Calculated properties

| Compound | Symmetry | Method | Bulk modulus [GPa] |
|---|---|---|---|
| rhombohedral Al<sub>7</sub>N<sub>2</sub>P<sub>4</sub>As | R3m | DFT-PBEsol | 96 |
| rhombohedral LaTlS<sub>2</sub> | R3m | PET-OMAD-S (machine-learned potential) | 45 |